Computed values

| formula | space group | experiment | theory | remark | result |
|---|---|---|---|---|---|
| rhombohedral Ga2InScO6 | R3, no. 146 | - | PBEsol | - | elastic constant C44 68.58 GPa; highest zone-centre vibration of the computed cell 634.1 cm⁻¹; Poisson's ratio (Hill average) 0.318; longitudinal speed of sound in a polycrystal 6.824 km/s; transverse speed of sound in a polycrystal 3.527 km/s; elastic Debye temperature 531.0 K |
| tetragonal Si5C2Ge3 | I-4m2, no. 119 | - | MACE-MPA-0 (machine-learned potential) | doubtful: it relaxed to a cell whose proportions differ from the given one's by over 8% | elastic constant C44 50.10 GPa |
| hexagonal WHfN2 | P-6, no. 174 | - | MACE-MPA-0 (machine-learned potential) | - | elastic constant C44 85.10 GPa; highest zone-centre vibration of the computed cell 545.7 cm⁻¹; Poisson's ratio (Hill average) 0.404 |
| hcp Mg | P63/mmc | C44 = 16.4 GPa (single crystal, 298 K), Poisson's ratio = 0.289 (300 K), longitudinal speed of sound = 5.77 km/s (ultrasonic), transverse speed of sound = 3163 m/s (293 K), Debye temperature = 410 K | PET-OMAD-S (machine-learned potential) | - | elastic constant C44 18.27 GPa; Poisson's ratio (Hill average) 0.266; longitudinal speed of sound in a polycrystal 5.853 km/s; transverse speed of sound in a polycrystal 3.303 km/s; elastic Debye temperature 388.0 K |
| tetragonal NaRbF2 | P4/mmm, no. 123 | - | PET-MAD-S 1.6 (machine-learned potential) | - | elastic constant C44 12.15 GPa; Poisson's ratio (Hill average) 0.280; longitudinal speed of sound in a polycrystal 4.294 km/s; transverse speed of sound in a polycrystal 2.374 km/s; elastic Debye temperature 297.2 K |
| tetragonal AlInSb2 | I-42d, no. 122 | - | PBEsol | - | elastic constant C44 32.02 GPa; Poisson's ratio (Hill average) 0.281; Vickers hardness (empirical estimate) 3.740 GPa; longitudinal speed of sound in a polycrystal 4.020 km/s; transverse speed of sound in a polycrystal 2.219 km/s; elastic Debye temperature 232.4 K |
| In2TeS | P3m1 | - | PET-OMat-S+D3(BJ) (machine-learned potential) | - | elastic constant C44 9.65 GPa |
| tetragonal Cu2Co | I4/mmm, no. 139 | - | PET-OMat-S (machine-learned potential) | - | elastic constant C44 88.07 GPa; Poisson's ratio (Hill average) 0.346; longitudinal speed of sound in a polycrystal 5.107 km/s; transverse speed of sound in a polycrystal 2.476 km/s; elastic Debye temperature 366.9 K |
| hexagonal NiCeAs | P6_3/mmc, no. 194 | - | SevenNet-0 (machine-learned potential) | - | elastic constant C44 33.97 GPa; Poisson's ratio (Hill average) 0.381; longitudinal speed of sound in a polycrystal 4.222 km/s; transverse speed of sound in a polycrystal 1.851 km/s; elastic Debye temperature 231.7 K |
| trigonal AlGaInSb3 | P3m1, no. 156 | - | PET-OMat-S (machine-learned potential) | - | elastic constant C44 20.45 GPa; Poisson's ratio (Hill average) 0.274; Vickers hardness (empirical estimate) 3.402 GPa; longitudinal speed of sound in a polycrystal 3.822 km/s; transverse speed of sound in a polycrystal 2.133 km/s; elastic Debye temperature 222.1 K |
| NbVN2 | P-6 | - | PET-OMat-S (machine-learned potential) | - | elastic constant C44 161.9 GPa; highest zone-centre vibration of the computed cell 686.5 cm⁻¹ |
| tetragonal Cd3Zn2S4Te | I-4m2, no. 119 | - | Stillinger-Weber (force field) | - | elastic constant C44 27.21 GPa; highest zone-centre vibration of the computed cell 435.2 cm⁻¹; energy of mixing from Zn5S4Te and Cd5S4Te in the I-4m2 structure 14.94 meV/atom |
| rhombohedral TiAl2BaO6 | R-3, no. 148 | - | PBE | - | elastic constant C44 22.54 GPa; highest zone-centre vibration of the computed cell 639.8 cm⁻¹; Poisson's ratio (Hill average) 0.294; longitudinal speed of sound in a polycrystal 6.681 km/s; transverse speed of sound in a polycrystal 3.609 km/s; elastic Debye temperature 499.2 K |
| hexagonal WO3 | P6/mmm, no. 191 | WO3 (phase not stated): Debye temperature = 380 K (1 to 55 K, calorimetric, heat capacity) | r2SCAN | - | elastic constant C44 64.79 GPa; Poisson's ratio (Hill average) 0.239; longitudinal speed of sound in a polycrystal 7.453 km/s; transverse speed of sound in a polycrystal 4.367 km/s; elastic Debye temperature 585.4 K |
| calcite-type ScBO3 | R-3c, no. 167 | - | PBE | - | elastic constant C44 73.05 GPa; Poisson's ratio (Hill average) 0.288; longitudinal speed of sound in a polycrystal 8.873 km/s; transverse speed of sound in a polycrystal 4.839 km/s; elastic Debye temperature 739.6 K |
| hexagonal Ga2SeS | P-6m2, no. 187 | - | PET-OMat-S+D3(BJ) (machine-learned potential) | - | elastic constant C44 10.46 GPa; Poisson's ratio (Hill average) 0.226 |